With WC, we obtain for InAgPdAu (Pmmm, no. 47) a density of states within about 0.2 eV of the Fermi energy of 0.407 states/eV per atom and an average v<sub>F</sub> of 7.383 10⁵ m/s.

With WC, we obtain for Pd<sub>5</sub>Ti<sub>3</sub> (P4/mmm, no. 123) (+3% biaxial strain in the (001) plane, other dimensions held) a density of states within about 0.2 eV of the Fermi energy of 0.701 states/eV per atom.

With r2SCAN, we obtain for Mo3AsP2 (P-6m2) a density of states within about 0.2 eV of the Fermi energy of 0.408 states/eV per atom, an isotropically averaged Drude plasma energy of 5.288 eV, an ω<sub>p</sub> (basal plane) of 4.991 eV, a free-carrier plasma energy in the c direction of 5.836 eV, a direction-averaged resistivity scaling figure of merit (ρ<sub>0λ</sub>) of 11.65 10⁻¹⁶ Ω m² and an in-plane ρλ product of 13.11 10⁻¹⁶ Ω m².

Calculations on MnCo<sub>4</sub>Fe (P3m1, no. 156) with LAK yield a density of states within about 0.2 eV of the Fermi energy of 0.899 states/eV per atom, a spin polarization P close to the Fermi level of -72.10 % and a largest atomic spin magnetic moment of 3.524 Bohr magnetons.

With HSEsol+SOC, we obtain for SnTiSe<sub>4</sub> (C2/m, no. 12) (+2.4% biaxial strain in the (100) plane) a density of states within about 0.2 eV of the Fermi energy of 0.221 states/eV per atom.

With BEEF-vdW, we obtain for FeMnTe<sub>2</sub> (P-4m2, no. 115) a density of states within about 0.2 eV of the Fermi energy of 0.516 states/eV per atom, an average v<sub>F</sub> of 3.512 10⁵ m/s, a spin polarization P close to the Fermi level of 27.21 % and a largest atomic spin magnetic moment of 2.427 Bohr magnetons.

With HSE06, we obtain for RuTaSi (Cmcm, no. 63) a density of states within about 0.2 eV of the Fermi energy of 0.436 states/eV per atom.

With MS2, we obtain for Ni2Sn3 (P63/mmc) a density of states within about 0.2 eV of the Fermi energy of 0.319 states/eV per atom.

With r2SCAN, we obtain for nickel monoaluminide (NiAl) (Imma, no. 74) (remark: doubtful: it relaxed to a cell whose proportions differ from the given one's by over 8%) a density of states within about 0.2 eV of the Fermi energy of 0.229 states/eV per atom, an average v<sub>F</sub> of 7.119 10⁵ m/s, an isotropically averaged Drude plasma energy of 5.444 eV and a direction-averaged resistivity scaling figure of merit (ρ<sub>0λ</sub>) of 13.06 10⁻¹⁶ Ω m².

With PBEsol, we obtain for NiAuSb (F-43m, no. 216) a density of states within about 0.2 eV of the Fermi energy of 0.530 states/eV per atom, an average v<sub>F</sub> of 7.447 10⁵ m/s, an isotropic shear modulus μ (Hill approximation) of 22.65 GPa, an E<sub>Hill</sub> of 64.16 GPa, a stiffness matrix element C11 of 161.9 GPa and a stiffness matrix element C12 of 110.9 GPa.

Calculations on SnPd<sub>2</sub>Li (Fm-3m, no. 225) with r2SCAN yield a density of states within about 0.2 eV of the Fermi energy of 0.377 states/eV per atom and an average v<sub>F</sub> of 9.210 10⁵ m/s.

Calculations on CuCo<sub>3</sub>Ti<sub>4</sub> (Pmmm, no. 47) with MVS yield a density of states within about 0.2 eV of the Fermi energy of 0.671 states/eV per atom, a spin polarization P close to the Fermi level of 56.50 % and a largest atomic spin magnetic moment of 1.407 Bohr magnetons.

With r²SCAN+rVV10, we obtain for VKF<sub>2</sub>Cl<sub>2</sub> (P4/mmm, no. 123) a density of states within about 0.2 eV of the Fermi energy of 0.370 states/eV per atom, a spin polarization P close to the Fermi level of 100 % and a largest atomic spin magnetic moment of 1.857 Bohr magnetons.

With LDA (VWN), we obtain for Nb3TiC4 (Cmmm) a density of states within about 0.2 eV of the Fermi energy of 0.353 states/eV per atom.

With rVV10, we obtain for HfSeTe (P3m1, no. 156) a density of states within about 0.2 eV of the Fermi energy of 0.183 states/eV per atom and an average v<sub>F</sub> of 3.243 10⁵ m/s.

Calculations on SnZnCu<sub>2</sub>SeTe<sub>3</sub> (Cm, no. 8) with optB88-vdW yield a density of states within about 0.2 eV of the Fermi energy of 0.092 states/eV per atom.